Compound & Space group & Method & Remark & Energy of mixing from Ba2SiSe4 and Ba2SiS4 in the P21/m structure [meV/atom] \\
\hline
Ba4Si2SeS7 & P1 & HSE06 & doubtful: it includes the strain energy of another functional's geometry & 7.870 \\
triclinic Ba₄Si₂Se₃S₅ & P1 & CAM-B3LYP+SOC & doubtful: it includes the strain energy of another functional's geometry & 21.24 \\